With DFT-PBEsol, we obtain for intermetallic La2CdCu in Amm2, #38 a density of electronic states g(E) within roughly 0.2 eV on either side of the Fermi level of 1.121 states/eV per atom, an average Fermi velocity of 2.451 10⁵ m/s, a polarization-averaged intraband plasma energy of 3.284 eV and a (ρλ)_avg over directions of 15.25 10⁻¹⁶ Ω m².
Calculations on indium gallium aluminum phosphide (InGaAl2P4) in P-42m, #111 with DFT-r2SCAN yield a V/N of 22 A^3/atom.
Calculations on MgAsPN4 in Cc, #9 with SCAN (remark: doubtful: it includes the strain energy of another functional's geometry) yield a formation enthalpy of -0.4 eV per atom.
With rVV10, we obtain for ScSbSeTe2 in C2/m, #12 a formation enthalpy of -0.8 eV per atom.
Calculations on intermetallic CoZn3 in I4/mmm, #139 with DFT-HSE06 (remark: doubtful: a missing or small moment may come from starting with too little spin, or none; without LO-TO splitting) yield a highest-frequency Γ mode without LO–TO splitting of 220 cm⁻¹.
Calculations on intermetallic ZrNi4In in F-43m, #216 with r2SCAN+rVV10 yield a V/N of 13 A^3/atom.
With MACE-MPA-0 (machine-learned potential), we obtain for strontium yttrium silicide (SrYSi) in P4/nmm, #129 a V/N of 30 A^3/atom.
With DFT-r2SCAN, we obtain for BeInAlSeS3 in P1 a static dielectric constant of 9.
Calculations on magnesium cadmium zinc selenide (Mg2CdZnSe4) in P-4m2, #115 with OFR2 yield a formation enthalpy of -1.0 eV per atom.
Calculations on Ge7STe6 in R-3m with MACE-MPA-0 (machine-learned potential) yield a V/N of 26 A^3/atom.
Calculations on intermetallic Pd5In7 in I4mm, #107 with DFT-PBEsol yield a formation enthalpy of -0.5 eV per atom.
Calculations on zirconium titanium nitride (Zr3TiN2) in Amm2, #38 with DFT-r2SCAN yield a D_calc of 6.381 g/cm3, an average nearest-neighbor distance of 2.183 Å, a lattice parameter a of 3.237 Å, a unit cell dimension b of 7.665 Å, a unit cell dimension c of 7.333 Å and an average distance from Zr to its 3 nearest neighbors of 2.266 Å.
With DFT-PBEsol, we obtain for GeSiC2 in P-4m2, #115 (P = 4 GPa) a lowest optical-branch frequency at the BZ center (negative for an imaginary mode) of 283.2 cm⁻¹, an average ε∞ of 7.498, a mean κ_lat (T = 300 K) of 239.7 W m-1 K-1, a phonon thermal conductivity κph in the plane normal to c at 300 K of 261.0 W m-1 K-1, a lattice thermal conductivity κL along c at 300 K of 197.1 W m-1 K-1 and a directionally averaged lattice thermal conductivity at 300 K without isotope scattering of 381.7 W m-1 K-1.
Calculations on V6SnSb in Pm-3 with DFT-HSE06 yield a V/N of 15 A^3/atom.
With r2SCAN+SOC, we obtain for tin germanide (SnGe7) in P-4m2, #115 a V/N of 24 A^3/atom.
With DFT-r2SCAN, we obtain for intermetallic PtFe2Ni in R-3m, #166 a V/N of 13 A^3/atom.
Calculations on intermetallic HfTa2Ru3 in P4/mmm, #123 with MS1 yield a density of electronic states g(E) within roughly 0.2 eV on either side of the Fermi level of 1.073 states/eV per atom.
Calculations on niobium molybdenum silicide (NbMoSi4) in C2/m, #12 (P = 4.5 GPa) with MS0 yield a density of electronic states g(E) within roughly 0.2 eV on either side of the Fermi level of 0.265 states/eV per atom.
With DFT-HSE06, we obtain for YAgOTe in R-3m, #166 a V/N of 21 A^3/atom.
Calculations on lanthanum monogermanide (LaGe) in Pnma, #62 with WC (remark: doubtful: it includes the strain energy of another functional's geometry) yield a formation enthalpy of -0.9 eV per atom.
With DFT-PBEsol, we obtain for zinc iridium fluoride (ZnIrF6) in R-3, #148 a theoretical energy band gap of 0.0 eV.
Calculations on Ag2Hg2Sc2TeS5 in P1, #1 with HISS (remark: doubtful) yield a hole eff. mass (directional harmonic avg.) of 1.030 m₀.
With MS2, we obtain for intermetallic Ti2AlCu in P4/mmm, #123 (remark: doubtful: it includes the strain energy of another functional's geometry) a formation enthalpy of -0.2 eV per atom.
With r2SCAN+D3(BJ), we obtain for Sb4Se4ICl3 in Cm, #8 a hole eff. mass (directional harmonic avg.) of 0.918 m₀, a max. Γ phonon freq. (computed cell) of 244.0 cm⁻¹ and a ΔE_mix vs. R-3m SbSeCl and R-3m SbSeI of 1.743 meV atom⁻¹.
Calculations on intermetallic PdIn2SnBi in P3m1, #156 with DFT-HSE06 yield a V/N of 26 A^3/atom.
With PET-MAD-S 1.6 (machine-learned potential), we obtain for Ga4BP5 in I-4 a formation enthalpy of -0.4 eV per atom.
With DFT-PBEsol, we obtain for Rb2ZnGeTe4 in I-42m, #121 (remark: doubtful) an average ε∞ of 8.195 and a directionally averaged long-wavelength refractive index of 2.863.
Calculations on InAl2BN4 in P-42m, #111 ((001) in-plane biaxial strain of +2%) with DFT-HSE06 yield a theoretical smallest valence-to-conduction band gap at the same k-point of 3.082 eV.
Calculations on MgB2GeO6 in R-3, #148 ((11-20) in-plane biaxial strain of +4.5%) with HISS+SOC yield a theoretical energy band gap of 7.2 eV.
With DFT-PBEsol, we obtain for intermetallic WPt2 in I4/mmm, #139 (constrained to the TaPt2 lattice) a density of electronic states g(E) within roughly 0.2 eV on either side of the Fermi level of 0.611 states/eV per atom and an average Fermi velocity of 2.192 10⁵ m/s.
Calculations on barium copper iridium germanide (Ba2CuIrGe6) in Amm2, #38 with DFT-r2SCAN yield a density of electronic states g(E) within roughly 0.2 eV on either side of the Fermi level of 0.393 states/eV per atom.
Calculations on intermetallic CoMn in Pm-3m, #221 with PBEsol+SOC yield a net magnetic moment μ of 2.0 μB/atom.